formula; symmetry; system; theory; electron work function [eV]
Ta3MoS6 (11-24); P63/mcm; -; r²SCAN+rVV10; 4.5
Sc2Os (001); Pnma; -; DFT (r2SCAN); 3.5
CoGa4 (11-23); R-3m; spin-restricted; DFT (r2SCAN); 4.4
Co2GeSi (10-1); P21; spin-restricted; DFT (r2SCAN); 5.0
Cu2PtAl (112); I-4m2; -; r²SCAN+rVV10; 5.0
Heusler Pd2MnAl (221); -; -; DFT (r2SCAN); 4.2
ThPS (001); P4/nmm; -; r²SCAN+rVV10; 3.8
Nb2C (0001); P-3m1; -; r²SCAN+rVV10; 4.7
Sc2Mg3Pb3 (10-12); P63/mcm; -; DFT (r2SCAN); 3.9
Hf5Ge4 (010); Pnma; -; DFT (r2SCAN); 4.9
Sc3Cu4Au (111); P4/mmm; -; DFT (r2SCAN); 3.7
Li4Ag9Te2; P-3; (0001) surface; DFT (r2SCAN); 4.0
FeCoGe2 (100); P21; -; DFT (r2SCAN); 4.6
LaNiGe (001); P4/nmm; spin-restricted; DFT (r2SCAN); 2.0
Au2AlO2 (01-11); P-3m1; -; DFT (r2SCAN); 5.7
Hf26N35; C2/m; (201) surface; DFT (r2SCAN); 5.8